r2SCAN+rVV10, with faces that PET-OMat relaxed and DFT didn't predicts that Nb4Co5Sb5 (I-4) (face: (0 0 1)) has an energy of formation for a particle size of 5 nm, from surface slabs optimised solely by an ML potential of -0.150 eV atom⁻¹.